Calculated properties

reduced-density amorphous InGaZnO4 (ρ = 5.53 g cm⁻³), nearest metal to an H on metal at interstitial H (charge -1)
functional: DFT-r2SCAN
remark: such values missed their lab check, which had only other elements; a learned potential made the glass; some sites include a lasting rearrangement of the glass; most sites probably have a lower form
size of the quadrupole coupling C_Q of ¹¹⁵In (mean over 9 sites where that is In): 229 MHz
size of the quadrupole coupling C_Q of ¹¹⁵In (lowest of 9 sites where that is In): 108 MHz
size of the quadrupole coupling C_Q of ¹¹⁵In (highest of 9 sites where that is In): 508 MHz
scatter (1σ) of the size of the quadrupole coupling C_Q of ¹¹⁵In (over 9 sites where that is In): 159 MHz
size of the quadrupole coupling C_Q of ¹¹⁵In (mean over the 5 sites where it's bonded to 4 O and 1 H): 294 MHz
size of the quadrupole coupling C_Q of ¹¹⁵In (mean over the 4 sites where it's bonded to 5 O and 1 H): 149 MHz